crystal	case	functional	local moment μ_Mg (within atomic spheres, t = 33.73 fs) [μB]	local moment μ_Mg (within atomic spheres, t = 40.17 fs) [μB]	local moment μ_Mg (within atomic spheres, t = 48.38 fs) [μB]	local moment μ_Mg (within atomic spheres, t = 55.83 fs) [μB]	local moment μ_Mg (within atomic spheres, t = 66.33 fs) [μB]	local moment μ_Mg (within atomic spheres, t = 75.33 fs) [μB]
hydroxylated MgO(111), with 13.1 bridging OH per nm²	recoil ejection of Mg from the surface, 22.13 eV Mg recoil perpendicular to and away from the surface, site 2.02 Å below the outermost atom, 6 Mg–O surface bonds, cell area 0.91 nm², 0 K, one run	r2SCAN molecular dynamics	0.15	0.17	0.12	0.11	0.09	0.06